First-principles data

We ran rev-vdW-DF2 on Zr4SeTe7 (space group P3m1) and found that its calculated Eg is 0.0 eV.